Calculated properties

According to r2SCAN+D3(BJ)-ATM, a (1 1 0)-oriented CaSiN2 surface (space group No. 122) (5.5 Å thick) has a surface energy γ of 1.77 J/m2.
According to SOGGA, the (110) surface of NbW2Mo (space group Fm-3m) (4.5 Å film) (remark: doubtful: it includes the strain energy of another functional's geometry) has a surface energy γ of 3.30 J/m2.
At the SevenNet-0 (machine-learned potential) level, the (100) surface of BaMgPtGe2 (space group I-4m2) (8.8 Å film) shows a surface energy γ of 0.52 J/m2.
According to hybrid DFT (HSE06), a (0 1 0)-oriented Mg4La2NiAu surface (space group No. 38) (11.0 Å thick) (remark: doubtful: it includes the strain energy of another functional's geometry) has a surface energy γ of 0.96 J/m2.
According to r2SCAN+SOC, a (1 0 0)-oriented NpRh2Ge2 surface (space group No. 139) (4.0 Å thick) (remark: doubtful: it includes the strain energy of another functional's geometry) has a surface energy γ of 1.48 J/m2.
According to DFT-PBEsol, a (11-20)-oriented Ba4PdCuZn2 surface (space group No. 187) (11.2 Å thick) has a surface energy γ of 0.56 J/m2.
At the r2SCAN+SOC level, a (0 0 1)-oriented CaLa2Zn surface (space group No. 71) (18.4 Å thick) shows a surface energy γ of 0.99 J/m2.
According to hybrid DFT (HSE06), a (1 0 0)-oriented ScPt2Si2 surface (space group No. 129) (5.8 Å thick) (remark: doubtful: it includes the strain energy of another functional's geometry) has a surface energy γ of 1.69 J/m2.
According to PET-OMAD-S (machine-learned potential), the (100) surface of YZrAs (space group P4/nmm) (8.1 Å film) has a surface energy γ of 1.41 J/m2.
At the r2SCAN+rVV10 level, a (1 1 0)-oriented MoNiAu2 surface (space group No. 99) (7.8 Å thick) shows a surface energy γ of 2.00 J/m2.
At the SevenNet-0 (machine-learned potential) level, the (11-20) surface of Ag2GaAl4 (space group R-3m) (6.0 Å film) shows a surface energy γ of 0.69 J/m2.
At the PET-OMat-S (machine-learned potential) level, a (10-10)-oriented MgPtSn surface (space group No. 189) (17.2 Å thick) shows a surface energy γ of 0.99 J/m2.
At the DFT (r2SCAN) level, a (11-20)-oriented NaLiBe2As2 surface (space group No. 164) (3.8 Å thick) shows a surface energy γ of 0.59 J/m2.
At the DFT (r2SCAN) level, a (1 1 0)-oriented FeCo3Ni2 surface (space group No. 12) (9.6 Å thick) (remark: doubtful: it includes the strain energy of another functional's geometry) shows a surface energy γ of 2.49 J/m2.
According to r2SCAN+D4, a (1 0 0)-oriented InAl2P2As surface (space group No. 119) (6.0 Å thick) has a surface energy γ of 1.03 J/m2.
According to SevenNet-l3i5 (machine-learned potential), a (10-10)-oriented UCoAl surface (space group No. 189) (16.7 Å thick) has a surface energy γ of 1.53 J/m2.
At the DFT-PBEsol level, a (1 1 0)-oriented La5As4Bi surface (space group No. 139) (12.4 Å thick) shows a surface energy γ of 0.59 J/m2.
At the DFT (r2SCAN) level, the (101) surface of Y5Ru4Ni (space group P4/mmm) (9.9 Å film) shows a surface energy γ of 1.98 J/m2.
At the hybrid DFT (HSE06) level, the (110) surface of AgMnBr3 (space group C2/m) (11.5 Å film) shows a surface energy γ of 0.10 J/m2.
At the r2SCAN+SOC level, a (0 1 0)-oriented MoPt2-type WPt2 surface (5.9 Å thick) shows a surface energy γ of 3.18 J/m2.
At the hybrid DFT (HSE06) level, the (010) surface of Sr2AgGa (space group Amm2) (6.8 Å film) (remark: doubtful: it includes the strain energy of another functional's geometry) shows a surface energy γ of 0.58 J/m2.
According to HSE12, the (10-11) surface of Co2Al3 (space group R-3m) (7.1 Å film) (remark: doubtful: it includes the strain energy of another functional's geometry) has a surface energy γ of 1.33 J/m2.
According to DFT (r2SCAN), the (110) surface of CsCl-type CaPd (space group Pm-3m) (7.4 Å film) has a surface energy γ of 0.83 J/m2.
At the PET-OMat-S (machine-learned potential) level, a (11-20)-oriented Mo2Ru5 surface (space group No. 166) (5.4 Å thick) shows a surface energy γ of 2.51 J/m2.
According to r2SCAN+D3(BJ), the (010) surface of ZnGePAs (space group Cc) (7.8 Å film) has a surface energy γ of 0.94 J/m2.
According to r2SCAN+SOC, a (1 1 0)-oriented Ti3Ru2Pt surface (space group No. 123) (6.6 Å thick) (remark: doubtful: it includes the strain energy of another functional's geometry) has a surface energy γ of 2.07 J/m2.
At the hybrid DFT (HSE06) level, the (100) surface of CaRuNiSi2 (space group I-4m2) (4.0 Å film) (remark: doubtful: it includes the strain energy of another functional's geometry) shows a surface energy γ of 1.77 J/m2.
At the rev-vdW-DF2 level, the (001) surface of Li2O (space group P42/mnm) (4.6 Å film) (remark: doubtful: it includes the strain energy of another functional's geometry) shows a surface energy γ of 1.32 J/m2.
According to optB88-vdW, a (11-20)-oriented CoNiCu2 surface (space group No. 166) (3.7 Å thick) (remark: doubtful: it includes the strain energy of another functional's geometry) has a surface energy γ of 2.37 J/m2.
At the PET-OMAD-S (machine-learned potential) level, a (1 0 0)-oriented TiAl3N4 surface (space group No. 139) (8.2 Å thick) shows a surface energy γ of 1.34 J/m2.
At the r2SCAN+SOC level, a (1 0 0)-oriented Sc3Se2S surface (space group No. 71) (9.4 Å thick) shows a surface energy γ of 0.99 J/m2.
According to SevenNet-0 (machine-learned potential), the (11-20) surface of Ba2NiZn (space group R3m) (4.3 Å film) has a surface energy γ of 0.32 J/m2.